Calculated properties

Task: estimate the ensemble Monte Carlo (on r²SCAN's valleys corrected by HSE06) result for InSiS3 in P-31m.
Answer: mean velocity of electrons over their first 50 nm at 100 kV/cm 1.60 10⁷ cm/s and drift velocity of electrons at 100 kV/cm 1.10 10⁷ cm/s

Q: What does r²SCAN+rVV10 give for CsK2Ag3As2 in R-3m?
A: The net moment is 0.00 μB per atom.